DFT results

Within PBE0, monoclinic GaInN4Sc2 (#6) (remark: without LO-TO splitting) is found to have a highest optical phonon frequency at Γ of 662 cm^-1.
monoclinic AgAuBaF6 (#5) was studied in DFT-r2SCAN (remark: without LO-TO splitting), where its highest optical phonon frequency at Γ equals 601 cm^-1.